Simulation summary

r²SCAN ΔSCF on r²SCAN+rVV10 geometries predicts that a surface O atom (bonded to Al, and to N of the adsorbate; 0.5 Å below the adsorbate-free surface's top heavy atom) beside reacted atomic N (turned into NH (with H from the slab, on O)) on a-Al2O3 with OH coverage of 7.2 nm⁻² (coverage 0.90 per nm²) (remark: its lab check passed, but had no case like this; one small patch, and a learned potential made the glass; the surface is metastable, as it has a lower form; other products may be lower) has an O 1s BE (vs. E_vac of the adsorbate-free surface, one-point calibration to experiment) of 537.69 eV, an O 1s binding energy shift relative to the substrate peak of 1.66 eV, an O 1s CLS in the initial-state approximation, relative to the substrate peak of 1.13 eV and a ΔBE_final(O 1s) vs. substrate peak of 0.53 eV.
PBEsol ΔSCF on r²SCAN+rVV10 geometries predicts that a surface O atom (bonded to 3 Hf, and to Ga of the adsorbate; 1.7 Å below the adsorbate-free surface's top heavy atom) beside the adsorbed product of the step O-H* + O-Ga(OH)2* → (O)2Ga(OH)* + H2O (earlier: GaMe3 binds at O-H and loses Me as CH4, then H2O replaces the grafted group's Me with OH, releasing CH4 (twice)) on hydroxyl-covered monoclinic HfO2(-111) with OH densities of 2.3 nm⁻² (terminal) and 2.3 nm⁻² (bridging) (coverage 0.76 per nm²) (remark: its lab check passed, but had no case like this; the product may have lower forms) has an O 1s BE (vs. E_vac of the adsorbate-free surface, one-point calibration to experiment) of 535.31 eV and an O 1s binding energy shift relative to the substrate peak of -0.04 eV.
HSE06 ΔSCF on r²SCAN+rVV10 geometries predicts that an O atom (in C3H8O3V; bonded to H and V; donating an H bond to O) of the adsorbed product of the step O-VO(OiPr)2* + H2O → O-VO(OH)(OiPr)* + iPrOH (earlier: VO(OiPr)3 binds at O-H and loses OiPr as iPrOH) on α-cristobalite SiO2 (101) with silanol number α_OH = 4.9 nm⁻² (single silanols) (coverage 0.61 per nm²) (remark: its lab check passed, but had no case like this; the product may have lower forms) has an O 1s BE (vs. E_vac of the adsorbate-free surface, one-point calibration to experiment) of 537.55 eV and an O 1s binding energy shift relative to the substrate peak of -0.40 eV.